Calculated properties

At the LDA level, Co substituting for Ag in AgAlS2 (space group P3m1) (25% Co) shows a calculated energy separation between the highest filled and lowest empty states of 0.000 eV.

According to r²SCAN, Zn$_3$As$_2$O$_8$ (space group P$\bar{1}$) has a calculated E$_g$ of 2.70 eV.

According to r²SCAN, NiCuAl$_4$ (space group P$\bar{3}$m1) has a cell length a of 2.801 Å and a length of lattice vector c of 12.23 Å.

At the PBEsol level, Zr$_4$N$_3$ (space group P$\bar{1}$) shows an electronic density of states near the Fermi level (within about 0.4 eV) of 0.369 states/eV per atom.

At the r²SCAN level, Ge substituting for In in Y4InS2 (space group P21/m) (1 in 4) shows an electronic density of states near the Fermi level (within about 0.4 eV) of 0.593 states/eV per atom.

According to MACE-MPA-0 (machine-learned potential), a (11$\bar{2}$0) slab of YNi$_2$Ga (space group R$\bar{3}$m) (t$_{film}$ = 12.3 Å) has a γ$_{surf}$ of 1.33 J m-2.

According to rMS-RPBEl, the (010) surface of InAl4PAs4 (space group Cm) (6.1 Å film) has an electron affinity of 4.77 eV.

According to r²SCAN, a neutral Pt antisite on the Al site in Zr$_3$PtCu$_2$Al$_3$ (space group P31m) (27-atom supercell) has an average outward relaxation of the first-neighbor shell around the defect of -0.007 Å and a largest host-atom relaxation distance of 0.182 Å.

According to r²SCAN, Pt5In (space group C2/m) has an electronic density of states near the Fermi level (within about 0.2 eV) of 0.871 states/eV per atom.

At the r²SCAN level, NbW$_2$Ta (space group Immm) shows a cell length a of 3.221 Å, a length of lattice vector b of 4.576 Å, a length of lattice vector c of 9.097 Å, a density ρ of 15.89 g/cm3, a nearest-neighbor distance averaged over all atoms of 2.782 Å and an average nearest-neighbor distance around Ta (CN = 8) of 2.797 Å.

At the HSEsol level, a (110) slab of RbCrCl$_3$ (space group C2/c) (t$_{film}$ = 12.0 Å) (remark: not the ground state) shows an electron affinity of 2.09 eV.

According to r²SCAN+D3(BJ), a (101) slab of Mg$_5$Y (space group P4/mmm) (t$_{film}$ = 13.3 Å) has an electronic density of states near the Fermi level (within about 0.2 eV) of 0.682 states/eV per atom.

According to r²SCAN, the (10-11) surface of α-B (space group R-3m) (4.0 Å film) has a nearest-neighbor distance averaged over all atoms of 1.679 Å, a separation of the film's two opposite outermost atomic planes of 2.685 Å and a minimum atomic pair distance r$_{min}$ of 1.588 Å.

According to PBEsol, Hf substituting for Zr in ZrPd3Ge2 (space group Pmc21) (1 in 4) has a substitutional energy of 0.23 eV.

According to PET-MAD-S 1.6 (machine-learned potential), MgPd5Al4 (space group P4/mmm) has a lowest zone-center optical phonon frequency (negative if imaginary) of 60.86 1/cm.

According to BLYP, Ba$_2$Ag$_2$S$_2$Se (space group C2/m) has a calculated E$_g$ of 1.14 eV.